First-principles data

HSE06 gives zinc aluminate spinel a calculated Eg of 5.99 eV.
evGW0 predicts that antifluorite magnesium germanide has a calculated Eg of 0.77 eV. Measurements on it find a band gap of 0.54 eV (antifluorite, 298 K).
r2SCAN+rVV10 gives TiNb2C3 in P-3m1 a calculated Eg of 0.00 eV.
HSEsol gives CuPt-ordered AlGaAs2 a calculated Eg of 1.74 eV.
HSE06 predicts that Mg2TeO5 in C2/c has a calculated Eg of 4.40 eV.
HSE06 gives NbCu2KSe4 in Ama2 a calculated Eg of 2.27 eV.
r2SCAN predicts that Cu2ZnGeTeS3 in Cm has a calculated Eg of 0.44 eV.
HSE06 gives Sn3WP6O24 in R3 a calculated Eg of 4.20 eV.
HSE06 gives MgInAlS4 in P4122 a calculated Eg of 2.75 eV.
HSE06 gives Sn2CaO3 in Pnma a calculated Eg of 2.42 eV.
HSE06 predicts that calcium tellurite (CaTeO3) in P2_1 has a calculated Eg of 4.13 eV.
DD-r2SCANH with spin-orbit coupling gives LuMoO4 in P-1 a calculated Eg of 2.37 eV.